Simulation summary

| Formula | Symmetry | System | Functional | Remark | Result |
|---|---|---|---|---|---|
| BiAsO3 | P212121 | - | DFT-r2SCAN | - | formation energy -1.29 eV atom⁻¹ |
| GaC2H6TeBr | P1 | - | r2SCAN+rVV10 | - | mean atomic volume 14.8 Å³/atom |
| Cu2Ni3Sc | R3m | - | DFT-r2SCAN | - | bulk modulus K 165 GPa |
| PbCu2Ir2Ni3 | P4/nmm | - | DFT-r2SCAN | - | density 12.70 g/cc; energy above the convex hull of competing phases 114 meV/atom; cohesive energy Ec 4.75 eV atom⁻¹; Fermi-level density of states 0.84 per eV per atom |
| (0001)-oriented Ti6Ga5O16 surface | R-3m | - | DFT-r2SCAN | - | surface formation energy 0.40 J/m^2 |
| La3Si2 | P4/mbm | - | DFT-r2SCAN | - | bulk modulus K 58 GPa |
| Cr2Si | I4/mcm | - | DFT-r2SCAN | - | formation energy -0.10 eV atom⁻¹ |
| β-NaFeO2-type SnMgN2 | - | interstitial helium atom | DFT-r2SCAN | - | change in the cell's net magnetic moment due to a single helium interstitial 0.00 Bohr magnetons |
| Fe3Gd4O12 | P-1 | - | DFT-r2SCAN | - | formation energy -2.70 eV atom⁻¹ |
| (10-14)-oriented HfCsTe2 surface | R-3m | - | r2SCAN+rVV10 | - | work function φ 2.67 eV |
| (110)-oriented Ir2MgS4 surface | Fd-3m | - | DFT-r2SCAN | may be polar | surface formation energy 1.30 J/m^2 |
| Sr4Sb6O19 | Pn-3 | - | DFT-r2SCAN | - | bulk modulus K 112 GPa |
| Sc24Na2Sb6N21 | P-31m | - | DFT-r2SCAN | - | bulk modulus K 125 GPa |
| CsHf3ZrN5 | R3m | - | r2SCAN+rVV10 | - | formation energy -1.73 eV atom⁻¹ |
| Ta4AlKTe4 | P4/m | - | r2SCAN+rVV10 | - | magnetic moment 0.00 μ_B/atom |
| IrY3C | Cmcm | - | DFT-r2SCAN | - | shear modulus 20 GPa; Young's modulus E 57 GPa |